With DFT-r2SCAN, we obtain for La8P4Se2S (space group C2/m, No. 12) an average distance d_avg from S to the 6 nearest atoms of 3.041 angstrom and an average distance d_avg from Se to the 6 nearest atoms of 3.017 angstrom.
Calculations on Mg2Pb3Se3TeS (space group Imm2, No. 44) with DFT-r2SCAN yield an average distance d_avg from S to the 6 nearest atoms of 2.941 angstrom.